Computed values

With hybrid DFT (HSE06), we obtain for O interstitial near the a-Al2O3/β-Ga2O3(-201) interface (3.1 Å from interface 1 in a-Al2O3, coordinated by 2 Al and 1 O in the +2 charge state and by 3 Al in the -2 charge state) (remark: one site in one model; its depth differs with its charge; this method missed its lab check) a (+1/0) charge transition level above the VBM of amorphous Al2O3 of 1.50 eV and an EC − Et (+1/0, a-Al2O3) of 3.94 eV.